With BEEF-vdW, we obtain for Ag2Na3H5 in C2/m (remark: doubtful) a hole mass (harmonic mean over directions) of 1.096 m_e.

With optB88-vdW, we obtain for Mg2SnGeP4 in I-4 a hole mass (harmonic mean over directions) of 0.300 m_e.

With PBEsol, we obtain for Mg2CdHg2Te5 in R3m a hole mass (harmonic mean over directions) of 0.129 m_e.

With LDA, we obtain for Rb2NaAgTiSe4 in C222 a hole mass (harmonic mean over directions) of 0.788 m_e.

With PBEsol, we obtain for LiTiRhPb in F-43m (remark: doubtful) a hole mass (harmonic mean over directions) of 0.961 m_e.

Calculations on LaAuS2 in C2/m with r2SCAN (remark: doubtful) yield a hole mass (harmonic mean over directions) of 1.033 m_e.

Calculations on CsInRuH6 in P312 with PBEsol (remark: doubtful) yield a hole mass (harmonic mean over directions) of 1.363 m_e.

With r2SCAN, we obtain for BaLaO2Cl in P4mm (remark: doubtful: two programs disagree under PBEsol) a hole mass (harmonic mean over directions) of 4.282 m_e.